According to r²SCAN on HSE06 geometries, Co replacing Si in 3C-silicon carbide (3C polytype, charge 0, spin 1/2, about Cs symmetry, nucleus: Co with 4 C at 1.93 to 1.94 Å, part of the defect and with the most spin) (remark: not checked against measurements) has a ⁵⁹Co nuclear quadrupole coupling constant of -99.9 MHz.

According to DD-PBE0 on HSE06 geometries, Co on Ti's site in anatase TiO2 in I41/amd (charge -1, spin 2, about Cs symmetry, nucleus: Co with 6 O at 1.88 to 2.09 Å, part of the defect and with the most spin) (remark: not checked against measurements) has a ⁵⁹Co nuclear quadrupole coupling constant of 200 MHz.

According to r²SCAN on HSE06 geometries, Co replacing Mg in periclase (magnesium oxide) (charge 0, spin 3/2, about D2h symmetry, nucleus: Co with 6 O at 2.12 to 2.13 Å, part of the defect and with the most spin) (remark: not checked against measurements) has a ⁵⁹Co nuclear quadrupole coupling constant of -111 MHz.

At the DD-PBE0 on HSE06 geometries level, Ga on Si's site next to interstitial Co in diamond cubic Si in Fd-3m (charge 0, spin 1, about C3v symmetry, nucleus: Co with 1 Ga at 2.43 Å and 9 Si at 2.45 to 2.76 Å, part of the defect and with the most spin) (remark: not checked against measurements) shows a ⁵⁹Co nuclear quadrupole coupling constant of 13.6 MHz.